First-principles data

compound, symmetry, method, formation energy from the elements [eV atom⁻¹], experimental value
Ti2NbTl, P4/mmm, r2SCAN, -0.1, -
TiMnPt2, I4/mmm, r2SCAN, -0.9, -
Rb4HgS3, Cc, r2SCAN, -1.0, -
Ge2Sb2Se5, P-3m1, rev-vdW-DF2, -0.3, -
Ca5Ge3, I4/mcm, r2SCAN, -0.7, -
Sr2NCl, R-3m, r2SCAN, -1.7, -
B-tantala, -, r2SCAN, -3.1, "Ta2O5 (phase not stated): formation enthalpy -2100 kJ/mol, or -3.1 eV/atom (298 K)"
Ca2BiO2(AsO4), Cmc21, r2SCAN, -2.3, -
Ba2CaRh, Immm, r2SCAN, -0.2, -
ordered K0.5Na0.5OH, P21/m, r2SCAN, -1.4, -
Ag2GaBO4, I-4, r2SCAN, -1.5, -
Ti4Zn3Al, Pmmm, r2SCAN, -0.3, -